Simulation summary

r²SCAN+rVV10 gives C16H13BrFN3O2S (P-1, no. 2) a n(F 2p) per atom summed over filled states of 5.2 and a centre of gravity of the occupied F 2p states with respect to the top of the valence band of -6.35 eV. r²SCAN gives YMg7 (P-6m2, no. 187) an ε″ (interband, 3 eV) of 7.4 and an ε″ (interband, 5 eV) of 1.7. r²SCAN predicts that Mn4ZnC2P (P-6m2, no. 187) has a volume of 11.0 Å3/atom. r²SCAN+rVV10 predicts that CmTc2O8 (P-3m1, no. 164) has a net magnetisation of 8 μB per formula unit, a Js of 0.56 T and a spin polarization ratio at the Fermi level of 98 %.